Calculated properties

Calculations on a (10-10)-oriented surface of Al₅GaN₆ in P31m, #157 (9.4 Å thick film) with PBE yield a calculated bandgap of 2.75 eV.